{"compound": "Zn4MgTe5(01-11) surface", "space_group": "P3m1", "method": "r2SCAN+rVV10", "surface energy [J/m2]": 0.5}